interstitial H at the interface between SiO$_2$ and Si$_{0.75}$Ge$_{0.25}$(001) strained to the Si lattice, 1.9 Å from interface 2 in a-SiO$_2$, bonded to 1 O for q = +1 and to 1 Si for q = -1 / r2SCAN (remark: one site in one model; a metastable level in HSE06; a lower state of another sort isn't counted; the H stays a proton, with its electrons on the stack's own atoms; the same calculation in HSE06 missed its lab check) / E$_t$ − E$_v$ (+1/0), Si$_{0.75}$Ge$_{0.25}$ 0.51 eV